cotunnite-type calcium fluoride by HSE06 -> calculated largest E_g near the Fermi energy 9.832 eV, calculated E_LUMO − E_HOMO 9.832 eV; vs measured: CaF2 (Fm-3m): band gap = 12.1 eV (bulk)
Na2AcBiSe4 (space group P2/m) by HSE06 -> calculated largest E_g near the Fermi energy 2.047 eV, calculated E_LUMO − E_HOMO 2.047 eV
rhombohedral Ba2LaTaO6 (space group R-3), point defect Hf_{Ba}, 25% Hf by GW (G₀W₀@r2SCAN) -> calculated largest E_g near the Fermi energy 3.244 eV, calculated E_LUMO − E_HOMO 1.264 eV
HfSn3O8 (space group P2), neutral Cu interstitial, 24-atom cell by r²SCAN -> calculated largest E_g near the Fermi energy 0.828 eV, calculated E_LUMO − E_HOMO 0.000 eV
rhombohedral Ga2Al2BAs5 (space group R3m), point defect Si_{Al} (site 2 of 2), 1 in 8 by HSE06 -> calculated largest E_g near the Fermi energy 0.902 eV, calculated E_LUMO − E_HOMO 0.000 eV
monoclinic SrPbTi2O6 (space group C2/m) by DD-r2SCANH -> calculated largest E_g near the Fermi energy 4.668 eV, calculated E_LUMO − E_HOMO 4.668 eV; vs measured: Pb0.5Sr0.5TiO3 (alloy): optical gap = 3.55 eV (film)
rhombohedral MgPbF6 (space group R-3), point defect Sn_{Pb}, 1 in 4 by GW (G₀W₀@HSE06) -> calculated largest E_g near the Fermi energy 7.974 eV, calculated E_LUMO − E_HOMO 7.974 eV
Ca4Sn3GeN8 (space group R-3m), neutral He interstitial, 32-atom cell by HSE06 -> calculated largest E_g near the Fermi energy 2.688 eV, calculated E_LUMO − E_HOMO 2.688 eV
trigonal Cd8SSe7 (space group P3m1), neutral point defect Va_{Cd} (site 8 of 8), 48-atom cell by LDA -> calculated largest E_g near the Fermi energy 0.395 eV, calculated E_LUMO − E_HOMO 0.000 eV
trigonal Ga7AlSe5S3 (space group P3m1), point defect In_{Ga} (site 4 of 7), 1 in 21 by HSE06+D3(BJ) -> calculated largest E_g near the Fermi energy 1.963 eV, calculated E_LUMO − E_HOMO 1.963 eV
orthorhombic Si6C5Ge (space group C222), neutral point defect Va_{C} (site 2 of 3), 72-atom cell by HSE06 -> calculated largest E_g near the Fermi energy 0.668 eV, calculated E_LUMO − E_HOMO 0.668 eV
MgZn5SSe5 (space group Cm), Sb substituting for Zn (site 1 of 5), 1 in 15 by vdW-DF2 (remark: doubtful) -> calculated largest E_g near the Fermi energy 0.848 eV
Ti5Pt5Ge3Si2 (space group Cm), P substituting for Si (site 2 of 2), 1 in 6 by HSE06 -> calculated largest E_g near the Fermi energy 1.438 eV, calculated E_LUMO − E_HOMO 0.000 eV
triclinic InGa3TeSe3 (space group P1), neutral point defect Va_{Ga} (site 5 of 6), 32-atom cell by optB88-vdW -> calculated largest E_g near the Fermi energy 0.638 eV, calculated E_LUMO − E_HOMO 0.000 eV
rhombohedral Cd5HgSSe5 (space group R3), neutral point defect Cd_{i}, 24-atom cell by PBEsol -> calculated largest E_g near the Fermi energy 0.591 eV, calculated E_LUMO − E_HOMO 0.591 eV
MgTe (space group R3m), In substituting for Mg (site 1 of 3), 1 in 21 by HSE06 -> calculated largest E_g near the Fermi energy 1.873 eV, calculated E_LUMO − E_HOMO 0.406 eV, total spin moment per cell 1 μB, highest spin moment of any atom 0.258 μB; vs measured: undoped MgTe (phase not stated): band gap = 3.5 eV (approximate value)
rhombohedral CsBeBr3 (space group R3m), point defect Se_{Br}, 1 in 27 by HSE06 (remark: doubtful: it relaxed to a cell whose proportions differ from the given one's by over 8%) -> calculated largest E_g near the Fermi energy 2.865 eV, calculated E_LUMO − E_HOMO 1.780 eV, total spin moment per cell 1 μB, highest spin moment of any atom 0.407 μB
monoclinic gadolinium pyrogermanate (space group C2/m), point defect S_{O} (site 3 of 3), 1 in 21 by HSE06 -> calculated largest E_g near the Fermi energy 4.690 eV, calculated E_LUMO − E_HOMO 4.690 eV, total spin moment per cell 42 μB, highest spin moment of any atom 6.931 μB
scheelite zirconium germanate by RS-DDH -> calculated largest E_g near the Fermi energy 6.277 eV, calculated E_LUMO − E_HOMO 6.277 eV
monoclinic Bi2Fe4SO8 (space group Pm), far pair by PBE0 (remark: not the ground state) -> calculated largest E_g near the Fermi energy 2.770 eV, calculated E_LUMO − E_HOMO 2.770 eV, total spin moment per cell 40 μB, highest spin moment of any atom 4.201 μB
Pb7Se4Te3 (space group Cm), I substituting for Se (site 4 of 4), 1 in 12 by PBEsol -> calculated largest E_g near the Fermi energy 0.353 eV, calculated E_LUMO − E_HOMO 0.000 eV
triclinic Ga4Al4AsSb7 (space group P1) by HSE06 -> calculated largest E_g near the Fermi energy 1.035 eV, calculated E_LUMO − E_HOMO 1.035 eV
Tl3SeI (space group P63/mmc), neutral Cu interstitial, 30-atom cell by HSE06 -> calculated largest E_g near the Fermi energy 1.347 eV, calculated E_LUMO − E_HOMO 0.000 eV
monoclinic Cd4Hg3S5Se2 (space group Cm) by r2SCAN+D3(BJ) -> calculated largest E_g near the Fermi energy 0.214 eV, calculated E_LUMO − E_HOMO 0.214 eV